DFT results

Compound	Space group	Case	Theory	Result
Y$_{3}$Ru$_{3}$Ga$_{8}$ intermetallic	C2/m, #12	iron substituting for ruthenium (FeRu) (4-fold site), 1 in 6	HSE06	density of states within about 0.4 eV of the Fermi level 0.370 states/eV per atom; spin polarisation near the Fermi level 2.59 %; net spin moment of the cell 3.238 μB; largest spin moment on one atom 3.260 μB
ScZr$_{3}$Zn$_{8}$ intermetallic	P3m1, #156	neutral zinc antisite on the zirconium site (ZnZr) (next to 3 Sc, 12 Zn and 1 Zr), 36-atom cell, from the pure elements	PBEsol	formation energy 0.23 eV
TiMn$_{2}$Pt intermetallic	P4/mmm, #123	zirconium substituting for titanium (ZrTi), 1 in 8	MACE-MPA-0 (machine-learned potential)	substitution energy 0.26 eV
strontium iridium germanide SrIr$_{2}$Ge$_{2}$	I4/mmm, #139	platinum substituting for iridium (PtIr), 1 in 10	HSE06	substitution energy -0.12 eV